Calculated properties

Crystal; Symmetry; Case; Method; Remark; Result
hydrogen-passivated Si0.5Ge0.5(100)-2×1 surface with a single H bonded to every dimer atom; -; "etch step (*Si)Ge(OH)3 + H2O(g) + H2O(g) → *SiH + Ge(OH)4(g) + H2O(g) (H2O breaking the last Ge-Si back bond, with a second H2O as the proton's relay; once the site has reacted with 2 H2O), at the Ge that starts bonded to O at 1.78, O at 1.79, O at 1.80 and Si at 2.40 Å, whose 2.40 Å bond breaks, 1.22 nm² cell"; HSE06-D3(BJ)//r2SCAN+rVV10; "its k-points omit Γ, so the gap may be too wide; may include the relief of strain in an etched pit; one random arrangement of the alloy"; "calculated gap of the thin slab with its surface states (after the step, with any gaseous product gone) 2.24 eV; highest occupied level of the slab (after the step, with any gaseous product gone, relative to vacuum) -5.31 eV; lowest unoccupied level of the slab (after the step, with any gaseous product gone, relative to vacuum) -3.07 eV"
Ta3N5 (amorphous); -; reaction Ta-N + H2S → Ta-SH + H-N of one molecule with one Ta-N bond, at one 2.09 Å bond picked as typical, with the attacked Ta bonded to 5 N, and the leaving N to 4 Ta at angles of 97°, 99° and 148° to the bond; transition-state theory on r2SCAN+rVV10; "not checked against measurements; a learned potential made the glass; other bonds change too; the search is unsure in glasses with a metal; the attacked bond doesn't fully break; no tunnelling or back reaction"; "log10 of the rate constant in s⁻¹ (once the molecule is beside the bond, 400 °C) 10.9; log10 of the rate per bond in s⁻¹ (in equilibrium with the gas at 1 bar, 400 °C) -10.1; log10 of the rate constant in s⁻¹ (once the molecule is beside the bond, 900 °C) 11.9; log10 of the rate per bond in s⁻¹ (in equilibrium with the gas at 1 bar, 900 °C) -3.7"
a single Sn adatom at a B step (with a triangular microfacet) of Hf(0001); -; -; transition-state theory on r2SCAN+rVV10 with PBEsol's prefactor; "this method missed its lab check on barriers; the program warned about an electronic state; the slab's magnetism may be an artefact"; "rate per path of descending the step by a hop (25 °C) 4.6e-05 s⁻¹; rate per path of descending the step by a hop (100 °C) 0.092 s⁻¹; rate per path of descending the step by a hop (250 °C) 530 s⁻¹; rate per path of descending the step by a hop (400 °C) 64000 s⁻¹"
Si-O bond-breaking step in wet etching of SiO2 (modeled by the Si(OSiH3)F2-OSiH3 cluster) by liquid water; -; 6 further explicit waters, in pure water, an alternative to the lowest path found, associative path; PBE0-D3(BJ)/SMD//B3LYP-D4; this method missed its lab check; Gibbs energy barrier at 25 °C (largest rise from the reactants or any minimum reached first) 46.7 kJ/mol
alpha-Al2O3; R-3c; Zn on Al's site next to Zn on Al's site, charge -1, spin 1/2, about C1 symmetry, nucleus: Zn with 6 O at 1.92 to 2.16 Å, part of the defect, 2.08 Å from the atom with the most spin; HSE06; "HSE06, which gave the structure, may spread the hole too far; the isotropic part lacks core polarization"; "isotropic ⁶⁷Zn hyperfine coupling a -41.9 MHz; axial ⁶⁷Zn hyperfine coupling b (A∥ = a + 2b) 10.3 MHz"
isolated ZnO(100) slab of 8 cation planes built from the B1 (Fm-3m) phase; -; 2×2 cell, with 2 H2O taken up on each face per 36 Å² cell; r2SCAN+rVV10; not checked against measurements; "effective coordination number in cation layer 1 (counted from the surface, mean of both faces) 4.5; effective coordination number in cation layer 2 (counted from the surface, mean of both faces) 5.9; effective coordination number in cation layer 3 (counted from the surface, mean of both faces) 6.0; effective coordination number in cation layer 4 (counted from the surface, mean of both faces) 6.0"
gaseous V(O)Me2; -; name: dimethyloxovanadium; binary-encounter-Bethe (BEB) theory on G0W0 levels//ωB97X-D3(BJ); not checked against measurements; "electron-impact ionization rate coefficient (Maxwellian electrons, kT = 2 eV) 3e-16 m³/s; electron-impact ionization rate coefficient (Maxwellian electrons, kT = 3 eV) 2.5e-15 m³/s; electron-impact ionization rate coefficient (Maxwellian electrons, kT = 5 eV) 1.6e-14 m³/s; electron-impact ionization rate coefficient (Maxwellian electrons, kT = 10 eV) 8.4e-14 m³/s"
adlayer of CN on the Al termination of Ni2Al3(10-11); -; 1.21 nm² cell; rev-vdW-DF2; not checked against measurements; "mean formation energy per adsorbate (0.8 per nm², against CH4(g), NH3(g) and H2(g)) 1.68 eV; mean formation energy per adsorbate (4.1 per nm², against CH4(g), NH3(g) and H2(g)) 1.87 eV; mean formation energy per adsorbate (5.8 per nm², against CH4(g), NH3(g) and H2(g)) 2.01 eV; mean formation energy per adsorbate (8.3 per nm², against CH4(g), NH3(g) and H2(g)) 2.32 eV"
otherwise H-terminated Si(110); -; "band of the rock of BH2 bonded to two Ge (mixed with the twist of BH2 bonded to two Ge; one mode per cell) at the reacting site after the step B2H6(g) → BH3* + BH3(g) (at two bonded surface atoms (bare Ge and bare Ge)), 1.3 nm² cell"; PBEsol; "not checked against measurements; the product may have lower forms"; infrared intensity (per cell, field normal to the surface) 0.4 km/mol
α-cristobalite SiO2(101) with 4.9 Q³ silanols/nm²; -; "C atom (in a molecule with no bond to the surface; bonded to 3 H and C; one of 3 alike) of intact adsorbed dicobalt hexacarbonyl tert-butylacetylene, coverage 0.61 per nm²"; r2SCAN on r2SCAN+rVV10 geometries; -; "Bader charge of C (ground state) -0.02 e; Bader charge of C (with the core hole, counting its charge) -1.10 e; adsorbate's gain of Bader electrons with the core hole (which overstates the charge transfer) 0.03; range of the initial-state C 1s shifts over the like atoms (highest less lowest) 0.08 eV"
a-ZrF4; -; reaction Zr(acac)3* + F* → Zr vacancy + ZrF(acac)3(g) at a top Zr atom (originally bonded to 6 F), 1.39 nm² cell; RPBE//r2SCAN+rVV10; "not checked against measurements; a state may be metastable; crowded by its periodic images; one site of one small amorphous model"; desorption energy of the etch product -0.88 eV
gas-phase ion-pair formation e⁻ + ZrCp(NH2)2 → Zr(NH2)2⁺ + Cp⁻ + e⁻; -; -; CCSD(T)//ωB97X-D3(BJ); not checked against measurements; thermochemical threshold energy at 0 K 8.93 eV
B3-type ZnO with cation-site occupancies of 16.7% Li and 16.7% Sc; -; stress-free, one quasi-random Zn32Li8Sc8O48 cell; r2SCAN+rVV10; not checked against measurements; energy relative to the wurtzite phase 24.2 meV per formula unit
reaction Si2Cl6* → 2 SiCl3* on Ni/Si-terminated NiSi(111) precovered with 5.2 Cl per nm²; -; 1.16 nm² cell; rev-vdW-DF2; "this method missed its lab check on clean surfaces' barriers; the search may have missed a lower arrangement of the layer; only an estimate, as no saddle converged; the clean surface's value is doubtful"; energy of the transition state less that on the clean surface, both relative to the gas 1.97 eV
Ru(0001) slab with H adatoms in threefold fcc sites at full monolayer coverage; -; "Cl atom (bonded to In; one of 3 alike) of intact adsorbed InCl3, coverage 0.99 per nm²"; RPBE ΔSCF on r2SCAN+rVV10 geometries; its lab check passed, but had no case like this; core-level Cl 2p3/2 binding energy (from the Fermi level, calibrated to one measured line) 197.44 eV
near-interface Ga vacancy, SiO2 on the polar faces of GaN; -; 0.6 Å into the GaN from interface 1, the Ga face, (0001), of GaN against SiO2, at a site bonded to 3 N + 1 O; HISS; "one site in one model; a metastable level in HSE06; includes a wider rearrangement of the stack; the carrier is trapped on other atoms nearby; not converged with the cell's size; the same calculation in HSE06 missed its lab check"; transition level above valence band of GaN (+3/+2) 1.88 eV
wurtzite aluminium nitride; P63mc, #186; B–Sc complex (B_{Al}–Sc_{Al}), in its lowest form at each charge; r²SCAN; not checked against measurements; "lowest principal value of the elastic dipole (positive if it expands the crystal) (charge -1, Fermi level at the valence band top) -11.6 eV; middle principal value of the elastic dipole (positive if it expands the crystal) (charge -1, Fermi level at the valence band top) 2.2 eV; highest principal value of the elastic dipole (positive if it expands the crystal) (charge -1, Fermi level at the valence band top) 6.5 eV"
reaction Si3H8* → SiH3SiH2SiH2* + H* on Ru/Si-terminated CsCl-type RuSi(110) with 3.1 PF3 per nm² preadsorbed; -; 0.97 nm² cell; rev-vdW-DF2; "not checked against measurements; an adsorbate has partly split; it may split as it lands"; reaction energy (each species adsorbed separately) -0.32 eV
polar orthorhombic (Pca21) HfO2 with Na on 6.25% of the cation sites and compensating vacancies on 4.69% of the O sites; -; stress-free, one quasi-random Hf30Na2O61 cell, lowest unconstrained path found for polarization reversal in 32 formula units; r2SCAN+rVV10; -; "volume per cation site (at the transition state) 33.38 Å³; calculated band gap (at the transition state) 4.6 eV"
a-Ga2O3; -; O atom (neighbours Ga at 1.91 Å (which has 5 O), Ga at 1.93 Å (5 O), Ga at 1.94 Å (5 O)), defect-free, quenched sample 5, 1 eV broadening, energy scale calibrated to ZnO's measured peak; r2SCAN with a full core hole; "such values missed their lab check; a learned potential made the glass"; peak energy of the O K-edge absorption (5th of 5 peaks) 547.1 eV
2H-phase WSe2 (P63/mmc) with 2.08% Si-for-Se substitution (dopant concentration 6.7×10²⁰ cm⁻³); -; bulk layered crystal, periodic array of neutral dopants, at the undoped r2SCAN+rVV10 lattice, no spin-orbit coupling; HSE06 on r2SCAN+rVV10 geometries; not checked against measurements; calculated band gap of the undoped host 1.497 eV
an O vacancy near the interface of monoclinic ZrO2(001) on amorphous SiO2; -; 6.2 Å into the amorphous SiO2 from interface 2, at a site bonded to 2 Si; HSE06; "one site in one model; a metastable level; includes a wider rearrangement of the stack; not converged with the cell's size; this method missed its lab check"; "transition level above valence band of monoclinic ZrO2 (+2/+1) 3.26 eV; transition level below conduction band of monoclinic ZrO2 (+2/+1) 1.94 eV; transition level above valence band of amorphous SiO2 (+2/+1) 3.87 eV; transition level below conduction band of amorphous SiO2 (+2/+1) 3.60 eV"
the aqueous oxidation of the Si-H bond of Si(SiH3)3-H (a cluster model of silicon) by HOCl; -; 3 further explicit waters, etchant at 1 mol/L, one-step oxidation; DLPNO-CCSD(T)/CBS//B3LYP-D4 plus ωB97M-V/SMD solvation; this method missed its lab check; Gibbs energy of the transition state relative to the separated reactants (Si-O forms, H-O forms, Si-H breaks, O-Cl breaks and H transfer, 25 °C) 137.8 kJ/mol
bare Ge(111), with adatoms and rest atoms (2×2); -; etch step SF4(g) → F (on 1 Ge) + SF3 (on 1 Ge) (SF4 breaking its S-F bond), 1.66 nm² cell; transition-state theory on RPBE//r2SCAN+rVV10; not checked against measurements; "log10 of the rate of crossing the barrier in s⁻¹ (from the gas at 1 Torr, per free site, 25 °C) -3.0; log10 of the rate of crossing the barrier in s⁻¹ (from the gas at 1 Torr, per free site, 250 °C) -1.2; log10 of the rate of crossing the barrier in s⁻¹ (from the gas at 1 Torr, per free site, 600 °C) 0.0"